Task: estimate the PBEsol+U result for cobalt nickel tungsten oxide (CoNi2WO6) (space group #146).
Answer: magnetic moment 0.3 Bohr magnetons per atom